Calculated properties

DFT-r2SCAN gives a Zn atom (bonded to 4 O; 3.91 Å from the defect) at interstitial H (charge +1; as a hydroxyl; nearest metals Zn at 2.4 Å, Ga at 2.4 Å, Ga at 2.6 Å, Zn at 2.6 Å and Ga at 2.8 Å) in gallium zinc oxide (amorphous, 2 Ga per 1 Zn) (remark: not checked against measurements; a learned potential made the glass; includes a lasting rearrangement of the glass; without the cell's charged background, about 0.2 eV higher per unit of positive charge; with the core hole its sign may differ) an initial-state Zn 1s binding-energy shift (relative to its element's mean in the defect-free film) of -0.13 eV and an initial-state Zn 1s binding-energy shift (relative to the same atom without the defect) of -0.13 eV.
DFT-r2SCAN gives a Zn atom (neighbours O at 1.91, 1.96 and 2.02 Å; H at 1.67 Å; nearest metal Zn at 2.88 Å; 1.67 Å from the defect) at an O vacancy with one H 2.4 Å away (charge -1; as H on metal; the missing O was bonded to 2 In, 1 Ga and 1 Zn; the metals nearest to the vacant site are In at 1.7 Å, Ga at 1.9 Å, Zn at 2.3 Å, In at 2.6 Å and Zn at 3.4 Å) in a-In–Ga–Zn–O with cation ratio In:Ga:Zn = 1:3:6 (remark: not checked against measurements; a learned potential made the glass; it may ionize in a larger cell; metals trap two of the electrons, and in HSE06 such forms are almost never as stable as charge +1; without the cell's charged background, about 0.2 eV higher per unit of positive charge; with the core hole its sign may differ) an initial-state Zn 1s binding-energy shift (relative to its element's mean in the defect-free film) of 0.18 eV and an initial-state Zn 1s binding-energy shift (relative to the same atom without the defect) of -0.05 eV.
DFT-r2SCAN predicts that a Zn atom (bonded to 4 O; 4.00 Å from the defect) at interstitial H (charge -1; as a hydroxyl; nearest metals Zn at 2.2 Å, Zn at 2.3 Å, Zn at 2.3 Å, Zn at 2.4 Å and Zn at 2.5 Å) in amorphous Ga-Zn oxide (Ga:Zn = 1:5) (remark: not checked against measurements; a learned potential made the glass; it may ionize in a larger cell; metals trap two of the electrons, and in HSE06 such forms are almost never as stable as charge +1; without the cell's charged background, about 0.2 eV higher per unit of positive charge; with the core hole its sign may differ) has an initial-state Zn 1s binding-energy shift (relative to its element's mean in the defect-free film) of 0.03 eV and an initial-state Zn 1s binding-energy shift (relative to the same atom without the defect) of -0.10 eV.
DFT-r2SCAN predicts that a Zn atom (bonded to 4 O; 3.94 Å from the defect) at an O vacancy with one H 2.6 Å away (charge -1; as H on metal; the missing O was bonded to 3 In and 1 Zn; the metals nearest to the vacant site are In at 1.8 Å, Zn at 2.3 Å, In at 2.3 Å, In at 2.6 Å and Zn at 2.8 Å) in a-In–Ga–Zn–O with cation ratio In:Ga:Zn = 2:1:3 (remark: not checked against measurements; a learned potential made the glass; it may ionize in a larger cell; metals trap two of the electrons, and in HSE06 such forms are almost never as stable as charge +1; without the cell's charged background, about 0.2 eV higher per unit of positive charge; with the core hole its sign may differ) has an initial-state Zn 1s binding-energy shift (relative to its element's mean in the defect-free film) of 0.17 eV and an initial-state Zn 1s binding-energy shift (relative to the same atom without the defect) of 0.05 eV.
DFT-r2SCAN gives a Zn atom (bonded to 4 O; 3.45 Å from the defect) at interstitial H (charge +1; as a hydroxyl; nearest metals Zn at 2.3 Å, Zn at 2.5 Å, Ga at 2.6 Å, Zn at 2.8 Å and Zn at 2.9 Å) in gallium zinc oxide (amorphous, 1 Ga per 2 Zn) (remark: not checked against measurements; a learned potential made the glass; without the cell's charged background, about 0.2 eV higher per unit of positive charge; with the core hole its sign may differ) an initial-state Zn 1s binding-energy shift (relative to its element's mean in the defect-free film) of 0.19 eV and an initial-state Zn 1s binding-energy shift (relative to the same atom without the defect) of 0.10 eV.